Simulation summary

At the LDA level, TiO2:Mg,Sb (rutile, 4 Mg_Ti + 8 Sb_Ti in 12 f.u.) (lowest-energy arrangement found, stress-free, space group P42/mnm, axes of the ideal rutile cell with a ≤ b, single domain at 0 K, clamped strain) (remark: the same calculation in r2SCAN+rVV10 missed its lab check; undoped rutile TiO2 comes out much too soft) shows an orientationally averaged static dielectric constant of 10.6, a static κ along the a axis of 11.4, a static dielectric constant along b of 11.4 and a static permittivity parallel to the c axis of 9.14.
At the LDA level, rock-salt MgO with 2 Ga for Mg and 1 Mg vacancy in 16 formula units (lowest arrangement found, stress-free, space group I4/mmm, pseudocubic axes a ≤ b ≤ c, single domain at 0 K and fixed strain) (remark: the same calculation in r2SCAN+rVV10 missed its lab check; r2SCAN+rVV10 misses the rise in permittivity seen in real (Be,Mg)O films) shows an orientationally averaged static dielectric constant of 11.3, a static κ along the a axis of 9.95, a static dielectric constant along b of 9.95 and a static permittivity parallel to the c axis of 13.9.
According to PBEsol, monoclinic P21/c HfO2 with 3.12% anion-site C doping and 3.12% of O sites vacant for charge compensation (supercell of Hf32C2O60, σ_ij = 0 for all components) has a mean static relative permittivity at constant strain of 18.1, a smallest principal static relative permittivity, strain-clamped of 15.8, a middle eigenvalue of the static dielectric tensor at fixed strain of 19.0 and a highest principal component of the static clamped-strain permittivity of 19.6.
At the r2SCAN+rVV10 level, aluminum-doped ZrO2, monoclinic P21/c polymorph, 12.5% cation-site substitution, 3.12% of O sites vacant as compensation (film constrained in plane to the (001) net of the polar phase, biaxially strained by +2%, own lowest-energy orientation, alloy modeled by one Zr28Al4O62 SQS) (remark: not checked against measurements) shows a mean static relative permittivity at constant strain of 19.1, a static relative permittivity perpendicular to the film, strain fixed, long and twofold axes in-plane of 20.5, an average ion-clamped dielectric constant ε_∞ of 4.64, a smallest principal static relative permittivity, strain-clamped of 16.7, a middle eigenvalue of the static dielectric tensor at fixed strain of 19.7 and a highest principal component of the static clamped-strain permittivity of 20.9.